V2MoO8 [Cmm2] | PBEsol (remark: doubtful: two programs disagree under PBEsol) | reflectance at 589 nm: 28.55 % | refractive index at 589 nm: 3.274 | extinction coefficient at 193 nm: 1.651